We ran PBEsol ΔSCF on r2SCAN+rVV10 geometries on a C atom (bonded to 3 H and C; one of 2 alike) of intact adsorbed AlMe2(OiPr) on α-cristobalite-type SiO₂(101) with a surface fluorine concentration of 4.9 × 10¹⁸ atoms m⁻² (adsorbed at an areal density of 0.61/nm²) (remark: its lab check passed, but had no case like this) and found that its core-level C 1s binding energy (from the vacuum level of the adsorbate-free surface, calibrated to one measured line) is 291.12 eV.
We ran r2SCAN ΔSCF on r2SCAN+rVV10 geometries on a C atom (bonded to N and 3 C; C-N 1.50 Å, C-C 1.53 Å) of intact adsorbed W(NtBu)2(NMe2)2 on β-Si₃N₄ (0001) surface without adsorbates (adsorbed at an areal density of 0.67/nm²) (remark: its lab check passed, but had no case like this; the surface is metastable, as it has a lower form; partly dissociated, with a bond stretched by over 18%) and found that its core-level C 1s binding energy (from the vacuum level of the adsorbate-free surface, calibrated to one measured line) is 291.45 eV.
We ran HSE06 ΔSCF on r2SCAN+rVV10 geometries on a C atom (in C2H5; bonded to 3 H and C) of the adsorbed product of the step ZnEt* → Zn* + Et* (earlier: ZnEt2 dissociates at its bond to Et) on bare monoclinic ZrO2(-111) (coverage 0.75 per nm²) (remark: its lab check passed, but had no case like this; the product may have lower forms) and found that its core-level C 1s binding energy (from the vacuum level of the adsorbate-free surface, calibrated to one measured line) is 289.38 eV.
When a C atom (bonded to 3 H and Al; C-Al 1.95 Å) of intact adsorbed AlMe3 on pristine monoclinic HfO₂(001) (adsorbed at an areal density of 0.95/nm²) is calculated with HSE06 ΔSCF on r2SCAN+rVV10 geometries (remark: its lab check passed, but had no case like this; the surface is metastable, as it has a lower form; at best metastable, as a reacted form is lower), the core-level C 1s binding energy (from the vacuum level of the adsorbate-free surface, calibrated to one measured line) is 288.50 eV.
We ran r2SCAN ΔSCF on r2SCAN+rVV10 geometries on a C atom (bonded to H and 2 C; one of 3 alike) of intact adsorbed MgCp2 on clean TiN(100) (adsorbed at an areal density of 0.86/nm²) (remark: its lab check passed, but had no case like this; partly dissociated, with a bond stretched by over 18%) and found that its core-level C 1s binding energy (from the Fermi level, calibrated to one measured line) is 284.80 eV.
We ran PBEsol ΔSCF on r2SCAN+rVV10 geometries on a C atom (bonded to 3 H and C) of intact adsorbed BuPO3H2 on uncovered (110) face of molybdenum (adsorbed at an areal density of 0.65/nm²) (remark: its lab check passed, but had no case like this) and found that its core-level C 1s binding energy (from the Fermi level, calibrated to one measured line) is 284.65 eV.
When a C atom (bonded to 3 H and Al, and to W of the surface) of intact adsorbed AlMe2(OiPr) on bare W(110) (coverage 0.88 per nm²) is calculated with PBEsol ΔSCF on r2SCAN+rVV10 geometries (remark: its lab check passed, but had no case like this; at best metastable, as a reacted form is lower), the core-level C 1s binding energy (from the Fermi level, calibrated to one measured line) is 283.54 eV.
When a C atom (bonded to H, 2 C and Ru; one of 5 alike) of intact adsorbed RuCp2 on uncovered (0001) face of ruthenium (adsorbed at an areal density of 0.99/nm²) is calculated with RPBE ΔSCF on r2SCAN+rVV10 geometries (remark: its lab check passed, but had no case like this; partly dissociated, with a bond stretched by over 18%; a charge-transfer final state, so the main line may lie higher), the core-level C 1s binding energy (from the Fermi level, calibrated to one measured line) is 284.79 eV.
We ran PBEsol ΔSCF on r2SCAN+rVV10 geometries on a C atom (in C6H7; bonded to H and 2 C, and to Al of the surface; one of 4 alike) of reacted Pt(MeCp)Me3 (split into C3H9Pt (on Al) and C6H7 (on Al)) on bare Al(111) (coverage 0.91 per nm²) (remark: its lab check passed, but had no case like this; other products may be lower) and found that its core-level C 1s binding energy (from the Fermi level, calibrated to one measured line) is 284.94 eV.
When a C atom (in C9H17N2Zr; bonded to H, 2 C and Zr; one of 5 alike) of the adsorbed product of the step O-H* + ZrCp(NMe2)3 → O-Zr(C5H5)(NMe2)2* + HNMe2 on hydroxylated (0001) slab of wurtzite ZnO (bridging OH: 5.6 nm⁻²) (adsorbed at an areal density of 0.92/nm²) is calculated with r2SCAN ΔSCF on r2SCAN+rVV10 geometries (remark: its lab check passed, but had no case like this; the slab has an unscreened polarization field; the slab's own field lowers the top's lines by roughly 0.2 eV against the substrate's; the product may have lower forms), the core-level C 1s binding energy (from the vacuum level of the adsorbate-free surface, calibrated to one measured line) is 287.68 eV.
When a C atom (in a molecule with no bond to the surface; bonded to H, 2 C and Pt; one of 4 alike) of intact adsorbed Pt(MeCp)Me3 on α-Al₂O₃ (0001) (hydroxylated, bridging OH: 15.3 nm⁻²) (adsorbed at an areal density of 0.73/nm²) is calculated with r2SCAN ΔSCF on r2SCAN+rVV10 geometries (remark: its lab check passed, but had no case like this), the core-level C 1s binding energy (from the vacuum level of the adsorbate-free surface, calibrated to one measured line) is 289.29 eV.
We ran PBEsol ΔSCF on r2SCAN+rVV10 geometries on a C atom (bonded to 3 H and N; C-N 1.45 Å; one of 6 alike) of intact adsorbed Hf(NMe2)4 on Cl/Si₀.₅Ge₀.₅(100)-(2×1) with two Cl per dimer, one on each atom (adsorbed at an areal density of 0.82/nm²) (remark: its lab check passed, but had no case like this; one random arrangement of the alloy; at best metastable, as a reacted form is lower) and found that its core-level C 1s binding energy (from the vacuum level of the adsorbate-free surface, calibrated to one measured line) is 290.98 eV.